Calculated properties

* hydroxylated (-111) surface of monoclinic HfO2 with 2.3 terminal OH/nm² and 2.3 bridging OH/nm², band of the skeletal bend at CH bonded to two C (mixed with the skeletal bend at C bonded to two C and N; the 3rd highest in wavenumber of 3 such; one mode per cell) at the reacting site after the step OH* + aniline → NHPh* + H2O, 1.3 nm² cell: r2SCAN+rVV10 (remark: the product may have lower forms) contrib. of named motion to band 69 %
* α-cristobalite SiO2(101) with 4.9 single silanols per nm², band of the Ru-C stretch of CH bonded to two C and Ru (one mode per cell) at the reacting site after the step O-H* + RuCp2 → O-Ru(C5H5)* + CpH, 1.6 nm² cell: r2SCAN+rVV10 (remark: the product may have lower forms; less sure, as it couples to atoms that were held) contrib. of named motion to band 70 %
* Si(001)-(2×1):H surface, band of the bend of GeH bonded to two Si (mixed with the bend of H bonded to Ge and Si; the higher in wavenumber of 2 such; one mode per cell) at the reacting site after the step H* + H* → H2(g) (with both atoms from the first of two neighbouring top atoms that aren't dimerised (SiH-H and GeH-H); each site atom also has an outer H), 2.4 nm² cell: r2SCAN+rVV10 (remark: the product may have lower forms) contrib. of named motion to band 74 %
* (0001)-oriented β-Si3N4 with 6.0 NH2 and 6.0 NH surface species per nm², band of the umbrella of CH3 bonded to N (mixed with the antisymmetric deformation of CH3 bonded to N; 4 modes per cell) at the reacting site after the step N-H* + SiMe2(NMe2)2 → N-SiMe(NMe2)2* + CH4, 1.5 nm² cell: r2SCAN+rVV10 (remark: the product may have lower forms) contrib. of named motion to band 71 %
* hydroxyl-covered (0001) face of alpha-Al2O3 with 15.3 bridged OH groups/nm², band of the antisymmetric Mo-O stretch of O bonded to two Al and Mo (mixed with the bend of OH bonded to two Al; skeletal bend at Al bonded to six O; one mode per cell) at the reacting site after the step O-H* + O-MoF5* → (O)2MoF4* + HF (earlier: MoF6 binds at O-H and loses F as HF), 1.4 nm² cell: r2SCAN+rVV10 (remark: the product may have lower forms; less sure, as it couples to atoms that were held) contrib. of named motion to band 32 %
* 2×1-reconstructed (100) face of germanium with each row consisting of identically oriented OH–Ge–Ge–H dimers, band of the rock of CH3 bonded to N (the lower in wavenumber of 2 such; 3 modes per cell) at the reacting site after the step O-H* + Hf(NEtMe)4 → O-Hf(NEtMe)3* + HNEtMe, 1.3 nm² cell: r2SCAN+rVV10 (remark: the product may have lower forms) contrib. of named motion to band 64 %